DFT results

In experiments on IrTe2 (P-3m1), the density is 10.3 g/cm³ (X-ray density). With r2SCAN+D4, we obtain for IrTe2 [P-3m1] a mass density of 10.14 g/cm³, an energy relative to the most stable decomposition products of 38 meV/atom and a DOS at the Fermi level of 0.57 per eV per atom.
Calculations on orthorhombic Li2S2O7 [Pnma, No. 62] with r2SCAN yield a mass density of 2.40 g/cm³, an energy relative to the most stable decomposition products of -44 meV/atom and an atomization energy per atom of 4.40 eV atom⁻¹.
Calculations on trigonal RhCu9Al8 [P-3m1, No. 164] with r2SCAN yield a mass density of 6.44 g/cm³, an atomization energy per atom of 4.17 eV atom⁻¹ and a DOS at the Fermi level of 0.206 per eV per atom.
Calculations on Nb3Sn2B4 [Cmmm] with r2SCAN yield a mass density of 7.46 g/cm³, an atomization energy per atom of 6.14 eV atom⁻¹ and a DOS at the Fermi level of 0.346 per eV per atom.
Calculations on tetragonal Pt5Cd3 [P4/mmm, No. 123] with r2SCAN yield a mass density of 16.46 g/cm³, an energy relative to the most stable decomposition products of 37 meV/atom, an atomization energy per atom of 4.24 eV atom⁻¹ and a DOS at the Fermi level of 0.83 per eV per atom.
Calculations on Ta7Te4Se9 [R3] with r2SCAN+rVV10 yield a mass density of 9.07 g/cm³ and an atomization energy per atom of 5.40 eV atom⁻¹.
Calculations on cubic LaBe3N3 [Pm-3n, No. 223] with r2SCAN yield a mass density of 5.45 g/cm³, an energy relative to the most stable decomposition products of 125 meV/atom and an atomization energy per atom of 5.41 eV atom⁻¹.
Experiment gives SrBi2O4 (C2/m) a density of 7.392 g/cm³ (from XRD lattice parameters). With r2SCAN+rVV10, we obtain for monoclinic SrBi2O4 [C2/m, No. 12] a mass density of 7.61 g/cm³, an energy relative to the most stable decomposition products of -24 meV/atom and an atomization energy per atom of 4.54 eV atom⁻¹.
With r2SCAN, we obtain for cubic Zr2MnZn [Fm-3m, No. 225] a mass density of 6.68 g/cm³, an energy relative to the most stable decomposition products of 135 meV/atom, an atomization energy per atom of 4.10 eV atom⁻¹ and a DOS at the Fermi level of 1.05 per eV per atom.
In experiments on Pd3Te2 (Cmcm), the density is 9.87 g/cm³ (Rh3Te2 type, X-ray density, X-ray diffraction). With r2SCAN+rVV10, we obtain for orthorhombic Pd3Te2 [Cmcm, No. 63] a mass density of 9.77 g/cm³, an energy relative to the most stable decomposition products of 45 meV/atom, an atomization energy per atom of 4.01 eV atom⁻¹ and a DOS at the Fermi level of 0.53 per eV per atom.
With r2SCAN+rVV10, we obtain for monoclinic ordered GeTe0.5Se1.5 [C2, No. 5] a mass density of 4.88 g/cm³, an energy relative to the most stable decomposition products of 14 meV/atom and an atomization energy per atom of 3.35 eV atom⁻¹.
With PBE0, we obtain for tetragonal Li31MnO8SeCl15 [P4mm, No. 99] a mass density of 2.22 g/cm³ and an energy relative to the most stable decomposition products of 42 meV/atom.
Calculations on tetragonal Nb8NiBeSi2 [P422, No. 89] with r2SCAN yield a mass density of 7.60 g/cm³, an energy relative to the most stable decomposition products of 19 meV/atom, an atomization energy per atom of 6.21 eV atom⁻¹ and a DOS at the Fermi level of 0.76 per eV per atom.
With r2SCAN, we obtain for Ba3BeO4 [R-3c] a mass density of 5.73 g/cm³, an energy relative to the most stable decomposition products of -19 meV/atom and an atomization energy per atom of 5.50 eV atom⁻¹.
In the lab, CaSiO3 (phase not stated) shows a density of 2.915 g/cm³ (293 K). With r2SCAN, we obtain for monoclinic CaSiO3 [C2/c, No. 15] a mass density of 3.09 g/cm³, an energy relative to the most stable decomposition products of 41 meV/atom and an atomization energy per atom of 6.29 eV atom⁻¹.
With r2SCAN, we obtain for tetragonal Ru4AlSi3 [P4/mmm, No. 123] a mass density of 8.59 g/cm³, an energy relative to the most stable decomposition products of 7 meV/atom, an atomization energy per atom of 6.07 eV atom⁻¹ and a DOS at the Fermi level of 0.16 per eV per atom.
Calculations on monoclinic Si4N5 [C2/m, No. 12] with r2SCAN yield a mass density of 2.94 g/cm³, an energy relative to the most stable decomposition products of 87 meV/atom and an atomization energy per atom of 5.89 eV atom⁻¹.
Calculations on trigonal NiHf3S6 [P31m, No. 157] with r2SCAN yield a mass density of 6.55 g/cm³, an energy relative to the most stable decomposition products of 2 meV/atom and an atomization energy per atom of 5.77 eV atom⁻¹.
Calculations on tetragonal Ti4AgGa7Al4 [P4/mmm, No. 123] with r2SCAN yield a mass density of 6.03 g/cm³, an energy relative to the most stable decomposition products of 33 meV/atom, an atomization energy per atom of 3.87 eV atom⁻¹ and a DOS at the Fermi level of 0.38 per eV per atom.
With r2SCAN+rVV10, we obtain for orthorhombic PbInCl3 [Pnma, No. 62] a mass density of 4.74 g/cm³, an energy relative to the most stable decomposition products of 54 meV/atom and an atomization energy per atom of 3.17 eV atom⁻¹.
Calculations on tetragonal ZrPt5Si [P4/mmm, No. 123] with r2SCAN yield a mass density of 16.32 g/cm³, an atomization energy per atom of 6.55 eV atom⁻¹ and a DOS at the Fermi level of 0.177 per eV per atom.
Calculations on rhombohedral NaLiLa4Co2O12 [R-3, No. 148] with r2SCAN yield a mass density of 6.39 g/cm³, an energy relative to the most stable decomposition products of 26 meV/atom and an atomization energy per atom of 5.63 eV atom⁻¹.
Calculations on tetragonal SrSc8Mg23 [P4/mmm, No. 123] with r2SCAN yield a mass density of 2.23 g/cm³, an energy relative to the most stable decomposition products of 33 meV/atom, an atomization energy per atom of 2.30 eV atom⁻¹ and a DOS at the Fermi level of 0.69 per eV per atom.
Calculations on rhombohedral MgAl2Se4 [R-3m, No. 166] with r2SCAN+rVV10 yield a mass density of 3.90 g/cm³, an energy relative to the most stable decomposition products of 23 meV/atom and an atomization energy per atom of 4.00 eV atom⁻¹.